We ran r2SCAN meta-GGA on the (111) surface of ReGe2 (Pnma, #62) and found that its work function is 4.7 eV. When the (0001) surface of Sr2NiSi (R3m) is calculated with the study of adsorption in the RPA (on RPBE's orbitals and structures), the energy of CO on one atom less that at its best other site, in the RPA is 0.36 eV. We ran r2SCAN+U on Cu3VO6 (Cmc2_1, #36) and found that its density is 4.47 g/cm³ and its energy above competing phases is 87 meV/atom. When LiCrTiO4 (P4322) is calculated with r2SCAN meta-GGA, the largest atomic moment is 2.35 μB, the magnetisation is 0.00 T and the lead of parallel spins over the best other order is -35 meV per magnetic atom.